LDA predicts that Mo substituting for Al in AlN [F-43m] (1 in 16) (remark: doubtful: it includes the strain energy of another functional's geometry) has a substitution energy of 5.79 eV.
r²SCAN predicts that the Sr$_{\mathrm{W}}$ defect in delta-WN (1/18 substitution) has a substitution energy of -0.82 eV.
BEEF-vdW predicts that the Sc$_{\mathrm{Nb}}$ defect in eta-Nb$_3$Cr$_3$C (1/12 substitution) (remark: doubtful: it includes the strain energy of another functional's geometry) has a substitution energy of 0.54 eV.
r²SCAN+SOC predicts that the Li$_{\mathrm{Pt}}$ defect in L12 PtCu$_3$ (1/8 substitution) has a substitution energy of 0.39 eV.
vdW-DF2 predicts that the Pd$_{\mathrm{Cu}}$ defect in MgCu$_2$GeTe$_4$ [I$\bar{4}$2m] (1/8 substitution) has a substitution energy of 0.18 eV.
vdW-DF3-opt1 predicts that Sb substituting for As in Ba3Ca3As2P4 [P-62m] (1 in 6) (remark: doubtful: it includes the strain energy of another functional's geometry) has a substitution energy of 0.28 eV.
rVV10 predicts that the Ru$_{\mathrm{Co}}$ defect in NbCoCuIn [F$\bar{4}$3m] (1/8 substitution) (remark: doubtful: it includes the strain energy of another functional's geometry) has a substitution energy of 0.12 eV.
r²SCAN+SOC predicts that W substituting for Nb in NbAsTe [C2/m] (1 in 10) (remark: doubtful: it includes the strain energy of another functional's geometry) has a substitution energy of 2.20 eV.
HSE06 gives the Ga$_{\mathrm{Pt}}$ defect in fluorite-type PtSn$_2$ (1/8 substitution) (remark: doubtful) a substitution energy of 2.57 eV.
GGA-PBEsol predicts that the Pt$_{\mathrm{Ni}}$ defect in NbNi$_3$Se$_4$ [P$\bar{4}$3m] (1/12 substitution) has a substitution energy of 0.22 eV.
r²SCAN gives the Hf$_{\mathrm{Sc}}$ defect (site 3 of 3) in Sc$_5$Pt$_4$Sn [P4/mmm] (1/20 substitution) a substitution energy of 0.81 eV.
GGA-PBEsol gives the C$_{\mathrm{O}}$ defect (4-fold site) in tetragonal SrTiO$_3$ [I4/mcm] (1/24 substitution) a substitution energy of 8.74 eV.
SevenNet-0 (machine-learned potential) gives the S$_{\mathrm{N}}$ defect in TaN [I4$_1$md] (1/18 substitution) a substitution energy of 2.19 eV.
rVV10 gives Fe substituting for Sb (3-fold site) in Sb2AsS2 [C2/m] (1 in 12) a substitution energy of 1.78 eV.
r²SCAN+rVV10 gives the Ca$_{\mathrm{Lu}}$ defect in LiLuPdGe [F$\bar{4}$3m] (1/8 substitution) a substitution energy of 0.66 eV.
PET-OMat-S+D3(BJ) (machine-learned potential) predicts that the Zn$_{\mathrm{In}}$ defect (next to 1 In and 3 S) in ordered In$_{0.5}$Ga$_{0.5}$S$_{0.25}$Se$_{0.75}$ [P3m1] (1/8 substitution) has a substitution energy of 0.30 eV.
optPBE-vdW gives Co substituting for Si in Fe2Al3Si [Fd-3m] (1 in 4) a substitution energy of 1.18 eV.
GGA-PBEsol predicts that the W$_{\mathrm{Nb}}$ defect in cubic NbC (1/16 substitution) (remark: doubtful) has a substitution energy of 1.42 eV.
r²SCAN predicts that the Se$_{\mathrm{S}}$ defect in Hg$_2$ZnSTe$_2$ [I$\bar{4}$m2] (1/5 substitution) has a substitution energy of -0.11 eV.
r²SCAN gives the Ni$_{\mathrm{Fe}}$ defect (next to 8 Fe) in D03 Fe$_3$Ga [Fm$\bar{3}$m] (1/24 substitution) a substitution energy of 0.33 eV.
GGA-PBEsol predicts that the Mg$_{\mathrm{Sr}}$ defect in Sr$_2$PdAg [P4/mmm] (1/16 substitution) has a substitution energy of 0.31 eV.
mBEEF predicts that the Pd$_{\mathrm{Ni}}$ defect in Zr$_2$Pt$_3$NiSi$_4$ [P$\bar{4}$m2] (1/4 substitution) (remark: doubtful: it includes the strain energy of another functional's geometry) has a substitution energy of 0.02 eV.
r²SCAN predicts that the Na$_{\mathrm{Ta}}$ defect in double perovskite Sr$_2$AlTaO$_6$ [Fm$\bar{3}$m] (1/4 substitution) (remark: doubtful: it includes the strain energy of another functional's geometry) has a substitution energy of 14.17 eV.
r²SCAN+D3(BJ) predicts that Te substituting for S (site 2 of 5) in Sn3Ge2S5Se5 [P1] (1 in 10) has a substitution energy of 0.81 eV.